Simulation summary

Task: estimate the transition-state theory on r2SCAN+rVV10 result for the reaction O-H* + Al(iBu)3 → O-Al(iBu)2* + isobutane (Al(iBu)3 = triisobutylaluminium) on methylated amorphous SiO2 (a model of SiOCH), with 2.8 Si-CH3 and 1.4 OH per nm² (1.45 nm² cell, gas at 10 Pa) (remark: this method missed its lab check on sticking probabilities; crowded by its periodic images; one patch of a glass that a learned potential made; the slab may have a lower form).
Answer: Arrhenius activation energy referenced to the adsorbed state at 250 °C 0.22 eV, log10 of the prefactor of the reaction from the adsorbed state in s⁻¹ at 250 °C 13.1 and decadic logarithm of the rate coefficient in s⁻¹ for reaction out of the adsorbed state at 250 °C 11.0